Calculated properties

- P4O6Se in No. 14: r2SCAN+rVV10 V/N 16.0 Å3/atom
- CaSiTeO6 in No. 182: Boltzmann equation in the hybrid HSE06 ratio of coherences' conductivity κ_C to total lattice thermal conductivity at 300 K (Boltzmann equation, HSE06) 1.36 %, max/min LTC anisotropy at 300 K (DFT-HSE06 + BTE) 3.12, LTC in the most thermally resistive direction at 300 K from the phonon Boltzmann equation at the HSE06 level 6.53 W m-1 K-1, HSE06 mean relative line width of the phonon modes at 300 K from the Peierls-Boltzmann equation 0.85 %, orientation-averaged phonon thermal conductivity at 300 K calculated with the HSE06 hybrid functional 15.8 W m-1 K-1